tetragonal YCaH4 in P4/mmm, No. 123, spin-orbit: if heavy by r2SCAN meta-GGA -> r2SCAN square-wire resistivity ρ (w = 8 nm, T = 300 K, any SOC correction included) 39.4 μΩ cm
rhombohedral LuVB2O6 in R-3, No. 148, temperature: 300 by r2SCAN meta-GGA (remark: without scattering by spins) -> max. principal κ_L (300 K, BTE, r2SCAN) 10.09 W/m-K, r2SCAN-BTE orientationally averaged lattice thermal conductivity at 300 K in the isotopically pure limit 9.74 W/m-K, κ_L along a at 300 K (BTE, r2SCAN) 10.09 W/m-K, r2SCAN lattice thermal conductivity κ_L in the b direction at 300 K from the phonon Boltzmann equation 10.09 W/m-K, κ_L,c(300 K) from DFT (r2SCAN) + phonon BTE 8.74 W/m-K
monoclinic MoPb2O4 in P21/c, No. 14 by Boltzmann equation in r2SCAN+U -> coherence fraction κ_C/κ_L at 300 K (r2SCAN+U, BTE) 8.10 %, mean relative phonon linewidth at 300 K (BTE, r2SCAN+U) 3.77 %
Y4Sc7ZrO16 in Pm by r2SCAN meta-GGA -> volume per atom 12.0 Å³ per atom
HgTe3 in C2, temperature: 300, bands: hse06, carriers: electrons, doping: 19 by r2SCAN's bands fitted to HSE06's (with spin-orbit coupling) -> HSE06+SOC band gap of the bands used 0.64 eV
alpha-neodymium metaborate by DFT (PBEsol) -> Raman efficiency of the most intense line above 50 cm⁻¹ 28.4 10⁻⁹ per cm and steradian, Raman efficiency summed over all non-longitudinal modes above 50 cm⁻¹ 198.5 10⁻⁹ per cm and steradian, fraction of the total integrated Raman intensity in the strongest peak 14 %, highest zone-centre vibrational wavenumber excluding the longitudinal-optical (LO) shift 1418 1/cm
rhombohedral zirconium(II) iodide in R-3m, No. 166, temperature: 600, bands: hse06, carriers: electrons, doping: 19 by AMSET without the carriers' screening of phonons (r2SCAN's bands fitted to HSE06's, with spin-orbit coupling) -> AMSET thermopower at n = 10¹⁹ cm⁻³ and T = 600 K -484 uV/K, maximum n-type power factor at 600 K (AMSET) 82.3 μW/(cm K²), maximum n-type power factor along the best axis at 600 K (AMSET) 91.0 μW/(cm K²), thermoelectric power factor (PF) anisotropy ratio, best/worst axis, with electron doping optimised for the best axis (AMSET, T = 600 K) 1.2, ZT at optimal n-type doping (T = 600 K, assumed κ_L) 2.42
orthorhombic PbKSb(001) surface in Pnma, No. 62 by r2SCAN meta-GGA -> surface energy σ 0.17 J/m2
hexagonal NiLa2P2(10-12) surface in P63/mmc, No. 194, NM calculation by r2SCAN meta-GGA -> work function φ 2.43 eV
tetragonal ZnLa2CsTe4I in I4/mcm, No. 140, temperature: 900, bands: hse06, doping: 19 by Boltzmann transport at a constant relaxation time (r2SCAN's bands fitted to HSE06's, with spin-orbit coupling) -> S (p = 10¹⁹ cm⁻³, T = 900 K, constant τ) 447 uV/K, hole conductivity effective mass at 900 K and a carrier concentration of 10¹⁹ cm⁻³ 0.97 m₀, Fermi surface complexity factor at a hole concentration of 10¹⁹ cm⁻³ and 900 K 1.2, p-type PF_max (900 K, τ = 10 fs) 21.7 μW/(cm K²), maximum p-type power factor along the best axis at 900 K (τ = 10 fs) 32.8 μW/(cm K²), ratio of the maximum p-type power factor along the best axis to the worst-axis power factor at the same carrier concentration and 900 K 2.0
hexagonal CuLi in P6/mmm, No. 191 by r2SCAN meta-GGA -> net magnetization 0.00 μB/atom
Ge5Te6 in R-3m by r2SCAN+rVV10 -> net magnetization 0.00 μB/atom
Pb2CrOsO6 in R-3 by r2SCAN+U -> formation energy from the elements -1.54 eV/atom
orthorhombic V4CeO12 in Pbcn, No. 60 by r2SCAN meta-GGA -> bulk elastic modulus 22 GPa
zircon-type scandium(III) phosphate by r2SCAN meta-GGA -> D_calc 3.69 g/cm^3, decomposition energy ΔE_d (compound minus competing phases) -151 meV atom⁻¹, cohesion energy 6.29 eV/atom [expt.: density 3.7 g/cm³ (tetragonal)]
rhombohedral Al4GaSb5 in R3m, No. 160 by r2SCAN+rVV10 -> volume per atom 29.0 Å³ per atom